Computed values

LAK + Boltzmann transport gives face-centered cubic Cu(111) with a commensurate 1×1 adlayer of atomic oxygen (one atom per cell) (minimal surface repeat unit) (remark: the same calculation in r2SCAN missed its lab check; the layer's order was imposed; the layer has no moiré or disorder to scatter from) a diffuseness 1 - p of electron scattering (share of drift momentum lost, 0 if specular) of 0.203 and an added resistivity times thickness per surface of a thick film of 2.38 μΩ cm nm.
PBEsol + Boltzmann transport predicts that Al-terminated θ-CuAl2(110) under a thin melt-quenched SiO2 layer deposited with about 4 extra O atoms per nm² (layer of 43 atoms per nm², mean of 2 samples, cut with its top layer 1.35 Å above the next (Al) layer, termination variant 1, 163 Å² surface cell) (remark: the same calculation in r2SCAN missed its lab check on pure metals; a learned potential made the layer) has a diffuseness 1 - p of electron scattering (share of drift momentum lost, 0 if specular) of 0.738, an added resistivity times thickness per surface of a thick film (averaged over current directions) of 9.22 μΩ cm nm, an added resistivity times thickness per surface of a thick film (current along [001]) of 8.28 μΩ cm nm and an added resistivity times thickness per surface of a thick film (current along [1-10]) of 10.17 μΩ cm nm.
PBEsol + Boltzmann transport predicts that single H atom adsorbed on the fcc Ir(111) surface in each periodic cell (102 Å² surface supercell) (remark: the same calculation in r2SCAN missed its lab check) has a diffuseness 1 - p of electron scattering (share of drift momentum lost, 0 if specular) of 0.634, an added resistivity times thickness per surface of a thick film of 3.72 μΩ cm nm, a diffuse-scattering cross-section per defect of 10.0 Å² and a rise in resistivity times thickness over the clean surface's, scaled to one defect per nm² of 0.59 μΩ cm nm.
LAK + Boltzmann transport predicts that Al-terminated L10 TiAl(001) with a flat, clean surface (minimal surface repeat unit) (remark: the same calculation in r2SCAN missed its lab check on pure metals) has a diffuseness 1 - p of electron scattering (share of drift momentum lost, 0 if specular) of 0.020, an added resistivity times thickness per surface of a thick film of 0.26 μΩ cm nm, a diffuseness 1 - p of electron scattering (share of drift momentum lost, 0 if specular) (before relaxation) of 0.020 and an added resistivity times thickness per surface of a thick film (if it were fully diffuse) of 12.91 μΩ cm nm.
PBEsol + Boltzmann transport gives Ni-terminated δ-Ni2Si(001) with a flat, clean surface (termination with the outermost layer 0.38 Å above the (Si) layer beneath it, primitive surface unit cell) (remark: the same calculation in r2SCAN missed its lab check on pure metals) a diffuseness 1 - p of electron scattering (share of drift momentum lost, 0 if specular) of 0.249, an added resistivity times thickness per surface of a thick film (averaged over current directions) of 4.53 μΩ cm nm, an added resistivity times thickness per surface of a thick film (current along [010]) of 5.67 μΩ cm nm, an added resistivity times thickness per surface of a thick film (current along [100]) of 3.40 μΩ cm nm, a diffuseness 1 - p of electron scattering (share of drift momentum lost, 0 if specular) (before relaxation) of 0.244 and an added resistivity times thickness per surface of a thick film (if it were fully diffuse) of 18.23 μΩ cm nm.
LAK + Boltzmann transport gives CsCl-type RuSi(110) with one adsorbed H atom per cell (96 Å² surface cell) (remark: the same calculation in r2SCAN missed its lab check on pure metals; a wider cell would probably scatter more) a diffuseness 1 - p of electron scattering (share of drift momentum lost, 0 if specular) of 0.304, an added resistivity times thickness per surface of a thick film (averaged over current directions) of 9.83 μΩ cm nm, an added resistivity times thickness per surface of a thick film (current along [001]) of 6.01 μΩ cm nm, an added resistivity times thickness per surface of a thick film (current along [1-10]) of 13.74 μΩ cm nm, a diffuse-scattering cross-section per defect of 1.3 Å² and a rise in resistivity times thickness over the clean surface's, scaled to one defect per nm² of 0.42 μΩ cm nm.
r2SCAN + Boltzmann transport gives atomically smooth, adsorbate-free Al-terminated CuAl(001) in the C2/m structure (cut with its top layer 0.22 Å above the next (Al) layer, termination variant 1, primitive surface cell, cell with β = 125°) (remark: this method missed its lab check on pure metals; the bare face reconstructs in a wider cell) a diffuseness 1 - p of electron scattering (share of drift momentum lost, 0 if specular) of 0.453, an added resistivity times thickness per surface of a thick film (averaged over current directions) of 10.63 μΩ cm nm, an added resistivity times thickness per surface of a thick film (current along [010]) of 5.31 μΩ cm nm, an added resistivity times thickness per surface of a thick film (current along [100]) of 15.86 μΩ cm nm, a diffuseness 1 - p of electron scattering (share of drift momentum lost, 0 if specular) (before relaxation) of 0.443 and an added resistivity times thickness per surface of a thick film (if it were fully diffuse) of 23.45 μΩ cm nm.
LAK + Boltzmann transport gives single Cl adsorbate per surface cell on the (010) surface of MnP-type PtSi (134 Å² surface supercell) (remark: the same calculation in r2SCAN missed its lab check on pure metals) a diffuseness 1 - p of electron scattering (share of drift momentum lost, 0 if specular) of 0.550, an added resistivity times thickness per surface of a thick film (averaged over current directions) of 15.77 μΩ cm nm, an added resistivity times thickness per surface of a thick film (current along [100]) of 17.02 μΩ cm nm, an added resistivity times thickness per surface of a thick film (current along [001]) of 14.52 μΩ cm nm, a diffuse-scattering cross-section per defect of 30.9 Å² and a rise in resistivity times thickness over the clean surface's, scaled to one defect per nm² of 8.86 μΩ cm nm.
LAK + Boltzmann transport gives annealed hcp Ru(0001) surface with 4.0 randomly deposited Cl atoms per nm² (average of 2 samples, 101 Å² surface supercell) (remark: the same calculation in r2SCAN missed its lab check; the samples are probably one ordered structure) a diffuseness 1 - p of electron scattering (share of drift momentum lost, 0 if specular) of 0.414 and an added resistivity times thickness per surface of a thick film of 2.97 μΩ cm nm.
PBEsol with spin–orbit coupling + Boltzmann transport gives bare CsCl-type IrAl(110) with an atomically flat surface (minimal surface repeat unit) (remark: the same calculation in r2SCAN missed its lab check on pure metals) a diffuseness 1 - p of electron scattering (share of drift momentum lost, 0 if specular) of 0.193, an added resistivity times thickness per surface of a thick film (averaged over current directions) of 8.38 μΩ cm nm, an added resistivity times thickness per surface of a thick film (current along [001]) of 1.27 μΩ cm nm, an added resistivity times thickness per surface of a thick film (current along [1-10]) of 15.77 μΩ cm nm, a diffuseness 1 - p of electron scattering (share of drift momentum lost, 0 if specular) (before relaxation) of 0.207 and an added resistivity times thickness per surface of a thick film (if it were fully diffuse) of 43.39 μΩ cm nm.
r2SCAN + Boltzmann transport predicts that bcc W(100) with one adsorbed W atom per cell (161 Å² surface supercell) (remark: this method missed its lab check; the bare face reconstructs in this cell) has a diffuseness 1 - p of electron scattering (share of drift momentum lost, 0 if specular) of 0.683, an added resistivity times thickness per surface of a thick film of 13.29 μΩ cm nm, a diffuse-scattering cross-section per defect of 41.1 Å² and a rise in resistivity times thickness over the clean surface's, scaled to one defect per nm² of 8.00 μΩ cm nm.
LAK + Boltzmann transport predicts that bcc Mo(110) roughened by a compact island of about half a monolayer of its own atoms (112 Å² surface cell) (remark: the same calculation in r2SCAN missed its lab check) has a diffuseness 1 - p of electron scattering (share of drift momentum lost, 0 if specular) of 0.767, an added resistivity times thickness per surface of a thick film (averaged over current directions) of 8.34 μΩ cm nm, an added resistivity times thickness per surface of a thick film (current along [001]) of 10.01 μΩ cm nm and an added resistivity times thickness per surface of a thick film (current along [1-10]) of 6.68 μΩ cm nm.
r2SCAN + Boltzmann transport gives clean Si-terminated RhSi(100) surface (MnP-type structure) (termination with the outermost layer 0.73 Å above the (Si) layer beneath it, primitive surface unit cell) (remark: this method missed its lab check on pure metals) a diffuseness 1 - p of electron scattering (share of drift momentum lost, 0 if specular) of 0.673, an added resistivity times thickness per surface of a thick film (averaged over current directions) of 16.33 μΩ cm nm, an added resistivity times thickness per surface of a thick film (current along [010]) of 7.05 μΩ cm nm, an added resistivity times thickness per surface of a thick film (current along [001]) of 25.55 μΩ cm nm, a diffuseness 1 - p of electron scattering (share of drift momentum lost, 0 if specular) (before relaxation) of 0.736 and an added resistivity times thickness per surface of a thick film (if it were fully diffuse) of 24.26 μΩ cm nm.
PBEsol + Boltzmann transport predicts that L12 Al3Zr(111) with 16.4 O atoms per nm², deposited at random and annealed (average of 2 samples, 116 Å² surface supercell) (remark: the same calculation in r2SCAN missed its lab check on pure metals; a wider cell would probably scatter more) has a diffuseness 1 - p of electron scattering (share of drift momentum lost, 0 if specular) of 0.637 and an added resistivity times thickness per surface of a thick film of 10.98 μΩ cm nm.
LAK + Boltzmann transport predicts that cobalt-terminated (111) surface of B20 CoSi, flat and clean (termination with the outermost layer 0.71 Å above the (Si) layer beneath it, primitive surface unit cell) (remark: the same calculation in r2SCAN missed its lab check on pure metals; leaves out conduction by topological surface states; a lower electronic state was found but not used) has a diffuseness 1 - p of electron scattering (share of drift momentum lost, 0 if specular) of 0.431, an added resistivity times thickness per surface of a thick film of 109.91 μΩ cm nm, a diffuseness 1 - p of electron scattering (share of drift momentum lost, 0 if specular) (before relaxation) of 0.439 and an added resistivity times thickness per surface of a thick film (if it were fully diffuse) of 254.86 μΩ cm nm.
PBEsol + Boltzmann transport predicts that Si-terminated fluorite CoSi2(111) with an ordered adlayer of one O atom per primitive surface cell (termination with the outermost layer 0.77 Å above the (Co) layer beneath it, primitive surface unit cell) (remark: the same calculation in r2SCAN missed its lab check on pure metals; the layer's order was imposed; the layer has no moiré or disorder to scatter from) has a diffuseness 1 - p of electron scattering (share of drift momentum lost, 0 if specular) of 0.336 and an added resistivity times thickness per surface of a thick film of 6.25 μΩ cm nm.